DFT results

Crystal & System & Theory & Remark & Result \\
\hline
interstitial O in amorphous Ga-Zn-O with an Ga/Zn atomic ratio of 5/1 & at a site where it relaxes in charge state 0 to a peroxide ion, with O–Ga bonds of 1.94 and 2.03 Å on one O and 1.91 and 2.08 Å on the other & HSE06 (relaxed in HSE06) & a learned potential made the glass; not checked against measurements, and a related check on crystals missed; one site in one model; a lower form of another sort isn't counted & effective correlation energy U -0.94 eV \\
substitutional N on the O site in amorphous In-Zn-O (In:Zn = 1:1) & O site, first coordination shell in the undefected structure: 3 In at 2.08, 2.12, 2.15 Å & HISS & a learned potential made the glass; not checked against measurements, and a related check on crystals missed; a single hole may be bound too weakly; one site in one model; may include the glass's own relaxation; includes a lasting rearrangement of the glass & effective correlation energy U 1.91 eV \\
N on O's site in amorphous In-Ga-Zn oxide (In:Ga:Zn = 2:1:1) & at an O site originally bonded to Zn at 1.91 Å, Zn at 1.95 Å, In at 2.18 Å, In at 2.28 Å & r2SCAN meta-GGA & a learned potential made the glass; not checked against measurements, and a related check on crystals missed; a single hole may be bound too weakly; one site in one model & effective correlation energy U 0.53 eV \\
nitrogen substituting for oxygen in amorphous InGaZnO4 with a low density of 4.75 g/cm³ & O site with d(O–Ga) = 1.83 Å and d(O–In) = 2.10, 2.21 Å in the defect-free cell & HSE06 (relaxed in HSE06) & a learned potential made the glass; not checked against measurements, and a related check on crystals missed; one site in one model & effective correlation energy U 1.13 eV \\
interstitial H near the interfaces of the Si(001)/SiO2/HfO2 stack & 0.2 Å into the amorphous SiO2 film, measured from interface 1 (top (001) surface of Si in contact with SiO2), bonds to Si: 2 at charge +1, 1 at charge -1 & HSE06 hybrid DFT & one site in one model; its depth differs with its charge; this method missed its lab check & effective correlation energy U (charge 0) -0.13 eV \\
an interstitial O2 molecule in amorphous In-Ga-Zn oxide (In:Ga:Zn = 3:2:1) & at a site beside a void where it rests at charge 0 as a triplet O2 molecule, with O bonded to no metal, and O bonded to In at 2.39 Å & r2SCAN meta-GGA & a learned potential made the glass; not checked against measurements, and a related check on crystals missed; one site in one model & effective correlation energy U 0.16 eV \\
interstitial oxygen near the interface between amorphous SiO2 and the underlying amorphous InGaZnO4 & amorphous InGaZnO4 layer, 1.1 Å away from interface 2, bonded to 3 indium when the charge is +2, and to 1 gallium and 2 zinc when it is -2 & r2SCAN meta-GGA & one site in one model; the defect moves or rebonds away from this site; not converged with the cell's size; the same calculation in HSE06 missed its lab check & effective correlation energy U (charge -1) -0.17 eV \\
H interstitial near the nitrided SiO2/4H-SiC interface on the polar faces & 1.2 Å into the amorphous SiO2 from interface 2, the C face, (000-1), of 4H-SiC against nitrided SiO2, bonded to 1 N at charge +1, bonded to 1 O at charge -1 & TASK & one site in one model; the H stays a proton, with its electrons on the stack's own atoms; its depth differs with its charge; the same calculation in HSE06 missed its lab check & effective correlation energy U (charge 0) -0.13 eV \\
a-InGaZnO (In:Ga:Zn = 3:1:1) with one O atom replaced by N & O site, original bond lengths 2.07 Å (Zn) and 2.12, 2.16, 2.22 Å (In) & HSE06 (relaxed in HSE06) & a learned potential made the glass; not checked against measurements, and a related check on crystals missed; one site in one model & effective correlation energy U -0.65 eV \\
molecular O2 at an interstitial site in a-In-Zn-O (In:Zn atomic ratio 1:3) & site beside a cavity, triplet O2 when q = 0, metal-bonded through only one O, O–Zn bond length 2.30 Å & r2SCAN meta-GGA & a learned potential made the glass; not checked against measurements, and a related check on crystals missed; one site in one model & effective correlation energy U 0.21 eV \\
molecular O2 at an interstitial site in a-In-Zn-O (In:Zn atomic ratio 2:1) & at a site beside a void where it rests at charge 0 as a triplet O2 molecule, with O bonded to Zn at 2.33 Å, and O bonded to Zn at 2.35 Å & r2SCAN meta-GGA & a learned potential made the glass; not checked against measurements, and a related check on crystals missed; one site in one model; includes a lasting rearrangement of the glass & effective correlation energy U 0.21 eV \\
near-interface V_O, SiO2 on Si-strained Si0.75Ge0.25(001) & at a depth of 2.1 Å in amorphous SiO2 from interface 2, 2-fold coordinated by Si & TASK & one site in one model; the same calculation in HSE06 missed its lab check & effective correlation energy U (charge +1) -2.03 eV \\
interstitial hydrogen near the interface between amorphous HfO2 and the underlying amorphous InGaZn4O7 & distance to interface 1 = 4.7 Å, in a-HfO2, CN(O) = 1 at q = +1, CN(Hf) = 3 at q = -1 & HSE06 hybrid DFT & one site in one model; this method missed its lab check & effective correlation energy U (charge 0) -5.48 eV \\
self-trapped-hole peroxide state (q = +2) in amorphous Ga2O3 & in the few-Å vicinity of a VBM O atom, initially threefold coordinated by Ga (1.87, 1.98, 2.07 Å) & DD-PBE0 & a learned potential made the glass; not checked against measurements, and a related check on crystals missed; a single hole may be bound too weakly; one site in one model & effective correlation energy U -0.40 eV \\
interstitial H near the interface of Si3N4 on the polar faces of Al0.25Ga0.75N & 5.0 Å into the amorphous Si3N4 from interface 1, the metal face, (0001), of Al0.25Ga0.75N against Si3N4, bonded to 1 N at charge +1, bonded to 1 Si at charge -1 & HSE06 hybrid DFT & one site in one model; its depth differs with its charge; this method missed its lab check & effective correlation energy U (charge 0) -3.31 eV \\
Ga vacancy near the interface of Al2O3 on GaN(0001) & 3.4 Å into GaN from interface 1, Ga-polarity (0001) face of GaN touching Al2O3, 4 bonds to N & TASK & one site in one model; the same calculation in HSE06 missed its lab check & effective correlation energy U (charge -1) 0.32 eV \\
an interstitial O2 molecule in amorphous In-Ga-Zn oxide (In:Ga:Zn = 2:1:3) & at a site beside a void where it rests at charge 0 as a triplet O2 molecule, with O bonded to Zn at 2.32 Å, and O bonded to Zn at 2.35 Å & DD-PBE0 & a learned potential made the glass; not checked against measurements, and a related check on crystals missed; one site in one model; includes a lasting rearrangement of the glass & effective correlation energy U 0.06 eV \\
interstitial hydrogen near the interface between amorphous Al2O3 and the underlying amorphous InGaZnO4 & distance to interface 1 = 2.1 Å, in a-InGaZnO4, CN(O) = 1 at q = +1, CN(Zn) = 1 at q = -1 & HISS & one site in one model; the same calculation in HSE06 missed its lab check & effective correlation energy U (charge 0) -4.37 eV \\
peroxide O-O bond arising from self-trapping of holes (net charge +2) in amorphous In-Ga-Zn-O with [In]:[Ga]:[Zn] = 4:2:3 & on atoms within a few angstroms of one oxygen site at the valence band top, originally bonded to gallium at 1.83 Å and zinc at 1.89 and 1.92 Å & DD-PBE0 & a learned potential made the glass; not checked against measurements, and a related check on crystals missed; a single hole may be bound too weakly; one site in one model & effective correlation energy U -1.00 eV \\
vacant N site near the interface of Si3N4 on both polar faces of GaN & 6.0 Å into GaN from interface 2, N-polarity (000-1) face of GaN touching Si3N4, 4 bonds to Ga & HSE06 hybrid DFT & one site in one model; this method missed its lab check & effective correlation energy U (charge +2) -0.05 eV; effective correlation energy U (charge +1) 2.68 eV; effective correlation energy U (charge 0) 0.08 eV \\
missing nitrogen atom near the interface of Al0.25Ga0.75N coherently grown on GaN(0001) & in Al0.25Ga0.75N, 6.0 Å from interface 1 (GaN (0001), Ga face, against Al0.25Ga0.75N), 1 Al + 3 Ga neighbours & TASK & one site in one model; the same calculation in HSE06 missed its lab check & effective correlation energy U (charge +2) -0.34 eV; effective correlation energy U (charge +1) 2.86 eV; effective correlation energy U (charge 0) 0.17 eV \\
near-interface H interstitial in the m-HfO2(001)/a-SiO2 stack & distance to interface 2 = 4.4 Å, in a-SiO2, CN(O) = 1 at q = +1, CN(Si) = 1 at q = -1 & TASK & one site in one model; its depth differs with its charge; the same calculation in HSE06 missed its lab check & effective correlation energy U (charge 0) -2.52 eV \\
V_O near the orthorhombic Hf0.5Zr0.5O2(100)/amorphous SiO2 interface & at a depth of 5.7 Å in amorphous SiO2 from interface 1, 2-fold coordinated by Si & r2SCAN meta-GGA & one site in one model; includes a wider rearrangement of the stack; not converged with the cell's size; the same calculation in HSE06 missed its lab check & effective correlation energy U (charge +1) -0.14 eV \\
interstitial O in amorphous Ga-Zn-O with an Ga/Zn atomic ratio of 1/2 & site hosting a peroxo group at defect charge 0, one O having Ga and Zn neighbors at 1.89 and 2.03 Å respectively, its partner three Zn at 2.05, 2.23 and 2.24 Å & HSE06 hybrid DFT & a learned potential made the glass; not checked against measurements, and a related check on crystals missed; a single hole may be bound too weakly; one site in one model & effective correlation energy U -0.27 eV \\